Simulation summary

Task: estimate the DFT-r2SCAN result for hydrogen interstitial defect in a-Ga-Zn-O, Ga/Zn = 2/1 (mean over sites) (remark: a learned potential made the glass; not checked against measurements).
Answer: E_m,min for one proton hop to another O, q = +1 0.71 eV and lowest single-hop barrier from metal-bound H to hydroxyl, charge state -1 1.53 eV

Task: estimate the HSE06 on r2SCAN geometries result for a Ga atom (neighbours O at 1.81, 1.84 and 1.91 Å; H at 1.59 Å; nearest metal Zn at 2.87 Å; 1.59 Å from the defect) at an O vacancy holding two H (charge 0; as two H on metals; the missing O was bonded to 2 Ga and 1 Zn; nearest metals Ga at 1.7 Å, Zn at 1.9 Å, Ga at 2.9 Å, Zn at 3.4 Å and Zn at 3.6 Å) in a-GaZnO (Ga:Zn = 1:5) (remark: such values missed their lab check; a learned potential made the glass; includes a lasting rearrangement of the glass).
Answer: gallium-71 quadrupolar coupling C_Q 20.2 MHz and quadrupole asymmetry parameter η 0.24